{"formula": "Cs2ZrF6", "sg": "P-3m1", "xc": "r2SCAN", "density [g/cm³]": 4.43, "energy above competing phases [meV/atom]": -36, "cohesive energy [eV/atom]": 5.06}
{"formula": "Pb4CuO5", "sg": "P4, tetragonal", "xc": "r2SCAN+rVV10", "density [g/cm³]": 7.76, "energy above competing phases [meV/atom]": 91, "cohesive energy [eV/atom]": 4.16}
{"formula": "Cu3TiS3I", "sg": "R3m", "xc": "PBE", "density [g/cm³]": 4.21, "energy above competing phases [meV/atom]": -13, "cohesive energy [eV/atom]": 3.95}
{"formula": "CoNi4Al8", "sg": "R-3m", "xc": "r2SCAN", "density [g/cm³]": 4.70, "energy above competing phases [meV/atom]": 75, "cohesive energy [eV/atom]": 4.52, "states at Fermi level [per eV per atom]": 0.40}
{"formula": "NbSiSe4Br4", "sg": "P-1", "xc": "r2SCAN+D4", "density [g/cm³]": 4.06, "energy above competing phases [meV/atom]": 34}
{"formula": "Tl2BaHgF6", "sg": "R-3, rhombohedral", "xc": "PBEsol", "density [g/cm³]": 6.97}
{"formula": "Cu2B2S3", "sg": "R-3c", "xc": "PBE", "density [g/cm³]": 4.46, "energy above competing phases [meV/atom]": 303, "cohesive energy [eV/atom]": 4.11}
{"formula": "GdAlSi", "sg": "I4_1md, tetragonal", "xc": "r2SCAN", "density [g/cm³]": 5.70, "energy above competing phases [meV/atom]": -43, "cohesive energy [eV/atom]": 4.76, "states at Fermi level [per eV per atom]": 0.08}
{"formula": "ZnMnFeF6", "sg": "P42nm", "xc": "r2SCAN+U", "density [g/cm³]": 4.35, "energy above competing phases [meV/atom]": 4}
{"formula": "BaFeSi2O6", "sg": "I4/m, tetragonal", "xc": "r2SCAN+U", "density [g/cm³]": 4.01}
{"formula": "NaPt2InO6", "sg": "R3, rhombohedral", "xc": "r2SCAN+rVV10", "density [g/cm³]": 8.79, "cohesive energy [eV/atom]": 4.45}
{"formula": "ScNiC2", "sg": "P4/nmm", "xc": "r2SCAN", "density [g/cm³]": 5.22, "cohesive energy [eV/atom]": 6.35, "states at Fermi level [per eV per atom]": 0.416}